Formula & Symmetry & Theory & Calculated energy difference ΔE (absorption onset minus band gap) [eV] & Photon energy at which the direct absorption coefficient reaches 10 μm⁻¹ [eV] & Absorption coefficient at 589 nm from direct transitions [per μm] & Theoretical maximum power conversion efficiency of a 0.5 μm thick solar cell from direct absorption [%] \\
\hline
AsClSrZn & R-3m & r²SCAN+rVV10 shifted to the HSE06 gap & 0.77 & 2.55 & 0.47 & 12.8 \\
Cs2Cu2S4U & C2/m & r²SCAN+rVV10 shifted to the HSE06 gap & 0.15 & 2.63 & 0.25 & 19.2 \\
AlMg14NiO16 & P4/mmm & r²SCAN+U shifted to the HSE06 gap & 3.04 & 6.42 & 0.034 & 1.7 \\
Ag7CoF12 & P-1 & r²SCAN+U shifted to the HSE06 gap & 0.01 & 1.00 & 23 & 30.6 \\